Calculated properties

Within r²SCAN, an In atom (bonded to 4 O; to 5 O without the defect; 2.79 Å from the defect) at an O vacancy (charge +2; the missing O was bonded to 3 In and 1 Zn; nearest metals Zn at 2.1 Å, In at 2.2 Å, In at 2.8 Å, In at 2.9 Å and Ga at 3.1 Å) in amorphous 2:1:1 indium-gallium-zinc oxide (remark: such values missed their lab check, which had only other elements; a learned potential made the glass; includes a lasting rearrangement of the glass) is found to have a quadrupole coupling C_Q of ¹¹⁵In of 198 MHz and a field-gradient asymmetry η of 0.62.

Within r²SCAN, an In atom (bonded to 5 O; 2.91 Å from the defect) at an O vacancy holding two H (charge 0; as two H on metals; the missing O was bonded to 2 In and 1 Ga; nearest metals Ga at 1.8 Å, In at 2.3 Å, In at 2.4 Å, Ga at 3.2 Å and Ga at 3.4 Å) in amorphous InGaZnO4 of low density (5.24 g/cm³) (remark: such values missed their lab check, which had only other elements; a learned potential made the glass) is found to have a quadrupole coupling C_Q of ¹¹⁵In of 149 MHz and a field-gradient asymmetry η of 0.23.

An In atom (with a share of the trapped electrons; neighbours O at 2.20, 2.21, 2.23 and 2.23 Å; nearest metal In at 2.99 Å; 1.8 Å from the defect) at an O vacancy (charge 0; the missing O was bonded to 4 In; nearest metals In at 1.8 Å, In at 2.2 Å, In at 2.3 Å, In at 2.5 Å and In at 3.7 Å) in amorphous 5:1:3 indium-gallium-zinc oxide was studied in LAK on r2SCAN geometries (remark: such values missed their lab check, which had only other elements; a learned potential made the glass), where its quadrupole coupling C_Q of ¹¹⁵In equals -151 MHz and its field-gradient asymmetry η equals 0.54.

Within HSE06 on r2SCAN geometries, an In atom (bonded to 5 O; 3.99 Å from the defect) at an O vacancy (charge +2; the missing O was bonded to 2 In, 1 Ga and 1 Zn; nearest metals In at 2.0 Å, Zn at 2.3 Å, Ga at 2.3 Å, In at 2.7 Å and In at 3.4 Å) in amorphous 4:2:3 indium-gallium-zinc oxide (remark: such values missed their lab check, which had only other elements; a learned potential made the glass; the structure isn't a minimum in HSE06) is found to have a quadrupole coupling C_Q of ¹¹⁵In of 211 MHz.

Within HSE06 on r2SCAN geometries, an In atom (bonded to 5 O; 3.74 Å from the defect) at an O vacancy (charge +2; the missing O was bonded to 1 In, 1 Ga and 2 Zn; nearest metals Zn at 2.3 Å, In at 2.7 Å, Zn at 2.7 Å, Ga at 2.9 Å and Ga at 3.3 Å) in amorphous In-Ga-Zn oxide (In:Ga:Zn = 3:1:2) (remark: such values missed their lab check, which had only other elements; a learned potential made the glass) is found to have a quadrupole coupling C_Q of ¹¹⁵In of 252 MHz.

An In atom (bonded to 5 O at 2.05 to 2.20 Å) in amorphous 10:1:1 indium-gallium-zinc oxide (quenched, defect-free, sample ID 2) was studied in r2SCAN with semicore states (remark: such values missed their lab check, which had only other elements; a learned potential made the glass; the sign means little, as η is near 1), where its quadrupole coupling C_Q of ¹¹⁵In equals 239 MHz.

An In atom (bonded to 4 O and 2 H; to 5 O without the defect; 1.91 Å from the defect) at an O vacancy holding two H (charge 0; as two H on metals; the missing O was bonded to 3 In; nearest metals In at 1.9 Å, In at 2.1 Å, In at 2.1 Å, In at 3.7 Å and In at 3.7 Å) in a-InGaO (In:Ga = 3:1) was studied in HSE06 on r2SCAN geometries (remark: such values missed their lab check, which had only other elements; a learned potential made the glass), where its quadrupole coupling C_Q of ¹¹⁵In equals -289 MHz.

Within HSE06 on r2SCAN geometries, an In atom (bonded to 6 O; to 5 O without the defect; 3.50 Å from the defect) at interstitial H (charge -1; as H on metal; nearest metals In at 1.8 Å, Zn at 2.3 Å, Zn at 2.6 Å, Zn at 2.7 Å and In at 3.2 Å) in a-InZnO (In:Zn = 1:1) (remark: such values missed their lab check, which had only other elements; a learned potential made the glass; usually not the lowest form at this charge) is found to have a quadrupole coupling C_Q of ¹¹⁵In of -319 MHz.

Within HSE06 on r2SCAN geometries, an In atom (bonded to 6 O at 2.09 to 2.34 Å) in amorphous In-Ga-Zn oxide (In:Ga:Zn = 4:1:1) (defect-free, quenched sample 3) (remark: such values missed their lab check, which had only other elements; a learned potential made the glass) is found to have a quadrupole coupling C_Q of ¹¹⁵In of -220 MHz.

Within r2SCAN with semicore states, an In atom (bonded to 5 O at 2.04 to 2.22 Å) (the lower in coupling of 2 such) in amorphous In2O3 (defect-free, quenched sample 1) (remark: such values missed their lab check, which had only other elements; a learned potential made the glass; the sign means little, as η is near 1) is found to have a quadrupole coupling C_Q of ¹¹⁵In of 244 MHz.

Within HSE06 on r2SCAN geometries, an In atom (bonded to 5 O; 2.56 Å from the defect) at an O vacancy holding one H (charge +1; as H on metal; the missing O was bonded to 3 In; nearest metals In at 2.1 Å, In at 2.3 Å, In at 2.6 Å, In at 2.9 Å and In at 3.3 Å) in amorphous 5:1:6 indium-gallium-zinc oxide (remark: such values missed their lab check, which had only other elements; a learned potential made the glass) is found to have a quadrupole coupling C_Q of ¹¹⁵In of -246 MHz.

An In atom (bonded to 6 O; 3.61 Å from the defect) at an O vacancy holding two H (charge 0; as two H on metals; the missing O was bonded to 4 In; nearest metals In at 2.3 Å, In at 2.6 Å, In at 2.6 Å, In at 2.8 Å and Zn at 3.0 Å) in amorphous In-Zn oxide (In:Zn = 1:2) was studied in r²SCAN (remark: such values missed their lab check, which had only other elements; a learned potential made the glass), where its quadrupole coupling C_Q of ¹¹⁵In equals -222 MHz and its field-gradient asymmetry η equals 0.64.

Within LAK on r2SCAN geometries, an In atom (bonded to 6 O at 2.11 to 2.29 Å) in amorphous 3:1:1 indium-gallium-zinc oxide (quenched, defect-free, sample ID 4) (remark: such values missed their lab check, which had only other elements; a learned potential made the glass) is found to have a quadrupole coupling C_Q of ¹¹⁵In of 128 MHz.